Compound & Symmetry & System & Method & Computed band-gap energy [eV] \\
\hline
TiAu$_{5}$ & Cmmm, orthorhombic & under 20 GPa & HSEsol & 0.0 \\
Pd$_{7}$Cd & Fm$\bar{3}$m, cubic & - & HSE06 & 0.0 \\